DFT results

r²SCAN+rVV10//rev-vdW-DF2 predicts that the elementary step BH₃* ⟶ BH₂* + H* on an Ir(111) surface precovered with hexafluoroacetylacetonate at 1.9 nm⁻² (1.61 nm² cell, hfac: hexafluoroacetylacetonate) (remark: the same calculation in rev-vdW-DF2 missed its lab check on clean surfaces' barriers; no saddle was found on the path; the clean surface's cell may differ in width; the clean surface's value is doubtful) has an energy of the proposed path's top less that on the clean surface, both relative to the gas of 0.26 eV.